Calculated properties

crystal; space group; case; measured; theory; remark; result
LaThPt4Si4; C2/m; -; -; BEEF-vdW; -; density of states within about 0.4 eV of the Fermi level 0.565 states/eV per atom
cubic MoV; Pm-3m, No. 221; -; -; r²SCAN+rVV10; -; "density of states within about 0.2 eV of the Fermi level 0.681 states/eV per atom; mean Fermi velocity 6.656 10⁵ m/s"
tetragonal Ni3La4O8; I4/mmm, No. 139; Pb(Ni) center (site 2 of 2), substitution level 1/6; -; PBEsol; doubtful; "density of states within about 0.4 eV of the Fermi level 0.233 states/eV per atom; spin polarisation near the Fermi level -8.20 %; net spin moment of the cell 1.074 μB; largest spin moment on one atom 0.570 μB"
(100) monoclinic Pb3SSe2 surface; P21/m, No. 11; 14.8-Å-thick slab; -; PBEsol; -; electron affinity 4.15 eV
monoclinic CuLa3O6; P2/m, No. 10; -; -; r²SCAN+D3(BJ)-ATM; -; volume 14.7 Å³/atom
wurtzite MgS; P63mc; (11-20) surface, 14.1 Å film; -; PBEsol; -; calculated band gap 3.36 eV
tetragonal Ag3ZrSc4; P4/mmm, No. 123; Au(Ag) center (14-fold site), substitution level 1/12; -; r²SCAN+SOC; -; density of states within about 0.4 eV of the Fermi level 0.982 states/eV per atom
Zr2TaSi2; P4/mbm; (100) surface, 17.1 Å film; -; r2SCAN; -; surface energy 2.71 J/m2
δ-Ni2Al3; -; Ag(Ni) center, substitution level 1/12; -; MACE-MPA-0 (machine-learned potential); -; substitution energy 1.77 eV
monoclinic InPdPt; C2/m, No. 12; neutral V(Pt) center (next to 6 In, 4 Pd and 2 Pt), supercell size: 36 atoms; -; r²SCAN+SOC; -; density of states within about 0.4 eV of the Fermi level 0.371 states/eV per atom
tetragonal Sr2Ba2S3O; I4/mmm, No. 139; -; -; r2SCAN; doubtful: two programs disagree under PBEsol; hole mass (harmonic mean over directions) 0.893 m_e
SbSI; C2/m; neutral Sb interstitial, 36-atom cell; undoped SbSI (phase not stated): band gap 2.0 eV (approximate value); rVV10; doubtful; calculated widest gap near the Fermi level 0.489 eV
hexagonal ScYCS; P63mc, No. 186; Si(C) center, substitution level 1/8; -; PET-MAD-S 1.6 (machine-learned potential); -; substitution energy 1.41 eV
(010) monoclinic HfBi2FeO6 surface; P21/c, No. 14; 6.0-Å-thick slab; -; HSE06; -; calculated band gap 1.55 eV
Ga4VO8; C2/m; Si substituting for Ga (4-fold site), 1 in 8; -; r2SCAN; -; substitution energy -2.13 eV
orthorhombic PdTiP; Pnma, No. 62; -; -; MS-B86bl; -; calculated band gap 0.00 eV
monoclinic SnAg2Se3; Cm, No. 8; neutral V(Se) center (next to 3 Ag and 1 Sn), supercell size: 36 atoms; -; r2SCAN; -; "mean outward shift of the defect site's first shell of neighbours 0.129 Å; largest shift of a host atom 0.886 Å"
orthorhombic CdZn2CuTi3Si2; Amm2, No. 38; -; -; r2SCAN; -; "density 6.184 g/cm³; mean distance to the nearest neighbour 2.502 Å; lattice constant a 3.839 Å; lattice constant b 10.90 Å; lattice constant c 6.500 Å; mean distance from Ti to its 15 nearest neighbours 2.977 Å"
Hf6GaBi2; P-62m; (10-10) surface, 13.1 Å film; -; HSE06; -; density of states within about 0.2 eV of the Fermi level 0.622 states/eV per atom
(10-11) rhombohedral Al4Cu surface; R-3m, No. 166; 9.7-Å-thick slab; -; HSE06; doubtful: it includes the strain energy of another functional's geometry; surface energy 0.97 J/m2
monoclinic In2S5; C2/m, No. 12; -; -; r²SCAN+D3(BJ); -; energy of formation -0.39 eV/atom
triclinic V2Cu3O8; P-1, No. 2; -; -; PBEsol+DMFT; -; "largest lasting moment of a d shell in the paramagnet 0.832 μB; largest instantaneous moment of a d shell 0.938 μB"
CdZn3S3Te; Cm; Bi substituting for S (site 3 of 3), 1 in 12; -; r²SCAN+D3(BJ); -; substitution energy 2.96 eV
orthorhombic SnZn4Ag3Sr2; C222, No. 21; Cd(Zn) center (site 1 of 3), substitution level 1/12; -; HSE06; -; density of states within about 0.4 eV of the Fermi level 0.392 states/eV per atom
trigonal Sn3Mg6Ba2; P31m, No. 157; -; -; PBEsol; -; density of states within about 0.4 eV of the Fermi level 0.381 states/eV per atom
Hf3Co2Ge3; Cmcm; -; -; HSE06; -; volume 15.8 Å³/atom
(110) orthorhombic SnCu2SSe2 surface; Cmc21, No. 36; 5.9-Å-thick slab; -; HISS; -; calculated band gap 1.55 eV
(110) tetragonal Pd8Mn surface; I4/mmm, No. 139; 11.6-Å-thick slab; -; PBEsol; -; work function 5.12 eV
monoclinic PtSn2TaSe8; Pm, No. 6; -; -; v2-sregTM; -; density of states within about 0.4 eV of the Fermi level 0.233 states/eV per atom
Ir4Ni5; I4/mmm; (100) surface, 7.8 Å film; -; r²SCAN+rVV10; -; "density of states within about 0.2 eV of the Fermi level 1.160 states/eV per atom; spin polarisation near the Fermi level -21.14 %; largest spin moment on one atom 0.997 μB"
(110) tetragonal GaAuCa2 surface; P4/mmm, No. 123; 10.1-Å-thick slab; -; HISS+SOC; -; density of states within about 0.2 eV of the Fermi level 0.435 states/eV per atom
Pt; -; (111) thin film, approximately 9 Å thick; -; WC; -; calculated band gap 0.00 eV